{"compound": "Sc2Co3Pt", "space_group": "R-3m", "method": "DFT-PBEsol", "lowest Γ-point phonon frequency excluding acoustic modes (imaginary reported as negative) [cm-1]": 105.1}
{"compound": "Ag3Al", "space_group": "Imm2", "method": "DFT-r2SCAN", "lowest Γ-point phonon frequency excluding acoustic modes (imaginary reported as negative) [cm-1]": 59.94}
{"compound": "Bi2WO6", "space_group": "Aea2", "system": "-0.75% uniaxial strain along [010]", "method": "DFT-r2SCAN", "lowest Γ-point phonon frequency excluding acoustic modes (imaginary reported as negative) [cm-1]": -34.24, "one-third of the trace of the high-frequency dielectric tensor": 5.666, "static refractive index n(0) averaged over directions": 2.380}
{"compound": "La3P2Te", "space_group": "Immm", "method": "DFT-r2SCAN", "lowest Γ-point phonon frequency excluding acoustic modes (imaginary reported as negative) [cm-1]": 71.43}
{"compound": "In5As3Sb2", "space_group": "R3m", "method": "DFT-r2SCAN", "lowest Γ-point phonon frequency excluding acoustic modes (imaginary reported as negative) [cm-1]": 27.24, "mean κ_lat (T = 300 K) [W/(m K)]": 11.25, "κL perpendicular to c at 300 K [W/(m K)]": 11.80, "average lattice thermal conductivity of the isotopically pure crystal at 300 K [W/(m K)]": 11.29}
{"compound": "ZrGa2", "space_group": "Cmcm", "method": "MACE-MPA-0 (machine-learned potential)", "lowest Γ-point phonon frequency excluding acoustic modes (imaginary reported as negative) [cm-1]": 80.31}
{"compound": "In4GaP5", "space_group": "I-4", "method": "DFT-r2SCAN", "lowest Γ-point phonon frequency excluding acoustic modes (imaginary reported as negative) [cm-1]": 80.24}
{"compound": "CdSn3O4", "space_group": "Amm2", "system": "-1% biaxial strain parallel to (001)", "method": "r²SCAN+D3(BJ)", "lowest Γ-point phonon frequency excluding acoustic modes (imaginary reported as negative) [cm-1]": 74.20}
{"compound": "NaTbO2", "space_group": "I41/amd", "system": "+1% biaxial strain parallel to (001), zero out-of-plane strain", "method": "DFT-r2SCAN", "lowest Γ-point phonon frequency excluding acoustic modes (imaginary reported as negative) [cm-1]": 81.90}
{"compound": "scheelite-type yttrium orthovanadate", "space_group": "I41/a", "system": "under uniaxial strain of +2% in the [001] direction, other dimensions fixed", "method": "DFT-PBEsol", "lowest Γ-point phonon frequency excluding acoustic modes (imaginary reported as negative) [cm-1]": 142.9, "one-third of the trace of the high-frequency dielectric tensor": 5.007, "static refractive index n(0) averaged over directions": 2.238, "refractive index difference ne − no": -0.103, "experiment": "unstrained YVO4 (I41/amd): size of the birefringence = 0.2268 (single crystal, at 589 nm, positive uniaxial); unstrained YVO4 (tetragonal, I41/amd): refractive index = 2.1 (single crystal, average index)"}
{"compound": "SrHg2In2", "space_group": "I4/mmm", "method": "DFT-HSE06", "lowest Γ-point phonon frequency excluding acoustic modes (imaginary reported as negative) [cm-1]": 36.20}
{"compound": "ZnSc2O4 spinel", "method": "PET-MAD-S 1.6 (machine-learned potential)", "lowest Γ-point phonon frequency excluding acoustic modes (imaginary reported as negative) [cm-1]": 113.9, "mean κ_lat (T = 300 K) [W/(m K)]": 13.81, "average lattice thermal conductivity of the isotopically pure crystal at 300 K [W/(m K)]": 13.97}
{"compound": "Sr3Au2Mg2P4", "space_group": "P-3m1", "method": "DFT-HSE06", "lowest Γ-point phonon frequency excluding acoustic modes (imaginary reported as negative) [cm-1]": 45.88}
{"compound": "Sr2ScBiO6", "space_group": "R-3", "method": "DFT-HSE06", "lowest Γ-point phonon frequency excluding acoustic modes (imaginary reported as negative) [cm-1]": -31.08}
{"compound": "FeB-type hafnium monosilicide", "system": "under 7.5 GPa", "method": "DFT-PBEsol", "lowest Γ-point phonon frequency excluding acoustic modes (imaginary reported as negative) [cm-1]": 119.7}
{"compound": "Co4Ni", "space_group": "Immm", "system": "+2.4% biaxial strain parallel to (100)", "method": "DFT-PBEsol", "lowest Γ-point phonon frequency excluding acoustic modes (imaginary reported as negative) [cm-1]": 115.8}
{"compound": "Rb2CuAgZn2Se4", "space_group": "C2/m", "system": "-1.6% uniaxial strain parallel to [100]", "method": "DFT-r2SCAN", "lowest Γ-point phonon frequency excluding acoustic modes (imaginary reported as negative) [cm-1]": 23.45, "one-third of the trace of the high-frequency dielectric tensor": 5.042, "static refractive index n(0) averaged over directions": 2.245}
{"compound": "Ti4C5", "space_group": "I4/m", "system": "on the lattice of Ti4N5", "method": "PET-OMat-S (machine-learned potential)", "lowest Γ-point phonon frequency excluding acoustic modes (imaginary reported as negative) [cm-1]": -264.1}
{"compound": "FeNi7", "space_group": "Fm-3m", "method": "MEAM (force field)", "lowest Γ-point phonon frequency excluding acoustic modes (imaginary reported as negative) [cm-1]": 150.2}
{"compound": "Ag2HgSiS2Se2", "space_group": "Fmm2", "method": "PET-OMAD-S (machine-learned potential)", "lowest Γ-point phonon frequency excluding acoustic modes (imaginary reported as negative) [cm-1]": 23.26}
{"compound": "LaGaCO", "space_group": "R-3m", "method": "SevenNet-l3i5+D3(BJ) (machine-learned potential)", "lowest Γ-point phonon frequency excluding acoustic modes (imaginary reported as negative) [cm-1]": 73.84}
{"compound": "Ba2CuO3", "space_group": "Immm", "system": "+0.75% biaxial strain parallel to (001)", "method": "MACE-MPA-0 (machine-learned potential)", "lowest Γ-point phonon frequency excluding acoustic modes (imaginary reported as negative) [cm-1]": 83.41}
{"compound": "Pd7Cd", "space_group": "Fm-3m", "method": "MACE-MPA-0 (machine-learned potential)", "lowest Γ-point phonon frequency excluding acoustic modes (imaginary reported as negative) [cm-1]": 87.90}
{"compound": "SrIrZn2", "space_group": "R3m", "system": "-1.5% biaxial strain in the (0001) plane", "method": "DFT-HSE06", "lowest Γ-point phonon frequency excluding acoustic modes (imaginary reported as negative) [cm-1]": 68.42}
{"compound": "AuAsO4", "space_group": "I-4", "method": "PET-MAD-S 1.6 (machine-learned potential)", "lowest Γ-point phonon frequency excluding acoustic modes (imaginary reported as negative) [cm-1]": 170.8, "mean κ_lat (T = 300 K) [W/(m K)]": 18.42, "κL perpendicular to c at 300 K [W/(m K)]": 24.58, "lattice thermal conductivity parallel to c (300 K) [W/(m K)]": 6.106, "average lattice thermal conductivity of the isotopically pure crystal at 300 K [W/(m K)]": 18.43}
{"compound": "Rh2Ni2Mg3In", "space_group": "Fmmm", "system": "+3% biaxial strain parallel to (100)", "method": "DFT-PBEsol", "lowest Γ-point phonon frequency excluding acoustic modes (imaginary reported as negative) [cm-1]": 58.64}
{"compound": "Ag4CaAs2", "space_group": "R-3m", "system": "lattice fixed to that of Ag4CaSb2", "method": "DFT-r2SCAN", "lowest Γ-point phonon frequency excluding acoustic modes (imaginary reported as negative) [cm-1]": -33.18}
{"compound": "gamma-TiCu", "method": "DFT-PBEsol", "lowest Γ-point phonon frequency excluding acoustic modes (imaginary reported as negative) [cm-1]": 183.5}
{"compound": "Pt4SiGe3", "space_group": "R3m", "system": "on the lattice of Sn4SiGe3", "method": "PET-OMAD-S (machine-learned potential)", "remark": "doubtful: a control may not isolate what it is meant to, or may not be quite as described", "lowest Γ-point phonon frequency excluding acoustic modes (imaginary reported as negative) [cm-1]": 21.33}
{"compound": "Cd5S4Se", "space_group": "R3m", "system": "at 2 GPa", "method": "DFT-r2SCAN", "lowest Γ-point phonon frequency excluding acoustic modes (imaginary reported as negative) [cm-1]": 24.15}
{"compound": "PtAg3", "space_group": "Pm-3m", "system": "+2% biaxial strain parallel to (111)", "method": "EAM (force field)", "lowest Γ-point phonon frequency excluding acoustic modes (imaginary reported as negative) [cm-1]": 90.78}
{"compound": "V2AuC", "space_group": "R3m", "method": "PET-OMAD-S (machine-learned potential)", "lowest Γ-point phonon frequency excluding acoustic modes (imaginary reported as negative) [cm-1]": 96.65}